DFT results

amorphous InGaO_x (In/Ga = 2/1), O atom (bonded to 2 In and 1 Ga; 2.66 Å from the defect) at an O vacancy holding two H (charge 0; as two H on metals; the missing O was bonded to 4 In; nearest metals In at 2.2 Å, In at 2.2 Å, In at 2.3 Å, In at 2.4 Å and Ga at 3.7 Å)
functional: LAK on r2SCAN geometries
remark: such values missed their lab check; a learned potential made the glass
quadrupole coupling C_Q of ¹⁷O: 4.67 MHz

elemental silicon (Si), $\mathrm{Sn_{Si}}$-$\mathrm{Pt_{Si}}$ associate, q = 0
functional: r²SCAN
remark: such values missed their lab check; the ground state's spin is unsure; one k-point can split like atoms by about 0.3 eV; the frozen core may make Si's shifts 10 to 20% too large
initial-state Si 2p binding-energy shift from the perfect crystal (one atom 5.1 Å from the defect's centre): 0.10 eV

adsorbate-free cubic-phase TaN(100) with structural distortion, surface Ta atom (bonded to 5 N, and to Cl of the adsorbate; 0.6 Å below the adsorbate-free surface's top heavy atom; one of 2 alike) beside intact adsorbed SiH2Cl2, surface concentration Γ = 0.65 nm⁻²
functional: PBEsol ΔSCF on r2SCAN+rVV10 geometries
remark: its lab check passed, but had no case like this; the thin slab distorts; the surface is metastable, as it has a lower form; the slab is probably too thin, so it may be 0.4 eV off; at best metastable, as a reacted form is lower
core-level Ta 4f7/2 binding-energy shift (relative to the substrate's own line): -0.15 eV

Ni on Pt's site beside a vacancy of Se in free-standing monolayer 1T-PtSe2
functional: r2SCAN+rVV10
remark: such values missed their lab check
transition level above valence band (-1/-2): 2.23 eV
transition level below conduction band (-1/-2): -0.66 eV
transition level relative to the vacuum level (-1/-2): -3.72 eV

bare Ni(111), ordered monolayer of the carboxylic acid C13H10O2 (R-COOH → RCOO* + ½ H2, R = biphenyl-4-yl), 4.81 molecules per nm², 2 per cell
functional: BEEF-vdW on rev-vdW-DF2 geometries
remark: this kind of calculation missed its lab check; such changes were mostly too negative
change in work function on coating: -1.60 eV

bare a-InGaZnO$_{4}$, Hf atom (in C4H12HfN2; bonded to 2 N, and to 3 O of the surface) of the adsorbed product of the step Hf(NMe2)3* → Hf(NMe2)2* + NMe2* (earlier: Hf(NMe2)4 dissociates at its bond to NMe2), surface concentration Γ = 0.86 nm⁻²
functional: r2SCAN ΔSCF on r2SCAN+rVV10 geometries
remark: not checked against measurements; one small patch, and a learned potential made the glass; the product may have lower forms; less sure for a transition metal in a compound
core-level Hf 4f7/2 binding-energy shift (relative to Hf bonded to 4 N in gaseous Hf(NMe2)4): 1.03 eV
initial-state part of the Hf 4f7/2 shift (relative to Hf bonded to 4 N in gaseous Hf(NMe2)4): 1.81 eV
final-state (screening) part of the Hf 4f7/2 shift (relative to Hf bonded to 4 N in gaseous Hf(NMe2)4): -0.78 eV

gallium mononitride (GaN), $\mathrm{Fe_{Ga}}$-$\mathrm{B_{Ga}}$ associate, charge 0, spin 5/2, about C1 symmetry, nucleus: Fe with 4 N at 1.95 to 2.02 Å, part of the defect and with the most spin
functional: DD-PBE0 on HSE06 geometries
remark: transition-metal guests' couplings missed their lab check; the orbital term is left out, and may be large
isotropic ⁵⁷Fe hyperfine coupling a: -14.5 MHz
axial ⁵⁷Fe hyperfine coupling b (A∥ = a + 2b): -0.17 MHz

initial intermediate in aqueous-phase Hf–O bond breaking by HF in the Hf(OH)$_{3}$–OHf(OH)$_{3}$ cluster model of HfO$_{2}$, 1 further explicit water, etchant at 1 mol/L, a path on which the metal first binds the new group; at this point: with the bond whole and a new group other than water on the metal
functional: ωB97M-V/SMD//B3LYP-D4
Hf-O Wiberg bond order (bond to the leaving group): 0.74
intrinsic atomic orbital charge on the central Hf: 1.73 e
intrinsic atomic orbital charge on the leaving O: -0.88 e
Hf-F Wiberg bond order (new bond): 0.60

hafnium zirconate (HfZrO$_{4}$) [Pc], point defect $\mathrm{Mn_{Hf}}$, polar orthorhombic phase, Hf and Zr in alternate (001) planes, charge 0, spin 3/2, about C1 symmetry, nucleus: Mn with 6 O at 1.85 to 2.06 Å, part of the defect and with the most spin
functional: HSE
remark: transition-metal guests' couplings missed their lab check; the orbital term is left out, and may be large
isotropic ⁵⁵Mn hyperfine coupling a: -124 MHz
axial ⁵⁵Mn hyperfine coupling b (A∥ = a + 2b): 6.35 MHz

magnesium monoxide (MgO), point defect $\mathrm{Ag_{Mg}}$, spin magnetic moments of 1 and 2 μB in charge states +2 and +1, respectively
functional: r²SCAN
remark: one charge would lose its carrier to a band; such energies were too low in their lab check
vertical emission energy if radiative (electron capture at charge +2): 4.77 eV
vertical photoionization energy (hole release from charge +2): 0.92 eV

reaction Al(iPr-amd)Cl* → AlCl* + iPr-amd* on Al/Cu-terminated θ-CuAl2(101), iPr-amd: N,N'-diisopropylacetamidinate
functional: rev-vdW-DF2
remark: this method puts whole depositions too far uphill
reaction energy (each species adsorbed separately): 0.42 eV

diamond (carbon), point defect $\mathrm{W_{C}}$, charge 0, spin 1, about Td symmetry, nucleus: C with 4 C at 1.54 to 1.56 Å, 2.96 Å from the atom with the most spin, mean of 12 alike
functional: DD-PBE0 on HSE06 geometries
isotropic ¹³C hyperfine coupling a: 0.36 MHz
axial ¹³C hyperfine coupling b (A∥ = a + 2b): 0.65 MHz
net spin on the atom (in its Voronoi cell): 0.004 electrons

the aqueous cleavage of the Si-Br bond of Si(SiH3)3-Br (a cluster model of silicon after a halogen's etch) by HF2⁻, 1 further explicit water, etchant at 1 mol/L, associative path
functional: ωB97M-V/SMD//B3LYP-D4
remark: this method missed its lab check; no saddle was found, so a constrained structure stands in for it; in ωB97M-V/SMD it lies below a neighboring minimum, so is no barrier from that side; with so few waters the separated reactants lie too high, so the etchant seems too reactive
Gibbs energy of the first transition state relative to the separated reactants (Si-F forms, 25 °C): 27.2 kJ/mol

the reaction SiClCH3* → SiCH3* + Cl* on Si-terminated HfSi(210) (axes b < c < a)
functional: optB88-vdW//rev-vdW-DF2
remark: not checked against measurements
reaction energy (each species adsorbed separately): 0.14 eV

clean (-111) face of ZrO$_{2}$ in the monoclinic phase, Cl atom (in Cl3Ti; bonded to Ti, and to Zr of the surface) of the adsorbed product of the step TiCl3* → TiCl2* + Cl* (earlier: TiCl4 dissociates at its bond to Cl), surface concentration Γ = 0.75 nm⁻²
functional: r2SCAN ΔSCF on r2SCAN+rVV10 geometries
remark: its lab check passed, but had no case like this; the product may have lower forms
core-level Cl 2p3/2 binding energy (from the vacuum level of the adsorbate-free surface, calibrated to one measured line): 204.34 eV

hexagonal vanadium aluminium carbide (V$_{2}$AlC) [P6$_{3}$/mmc], Cl diffusing interstitially
functional: r²SCAN
remark: not checked against measurements
migration barrier for diffusion within the (001) plane (without zero-point energy): 1.89 eV
migration barrier for diffusion within the (001) plane (with zero-point energy): 1.87 eV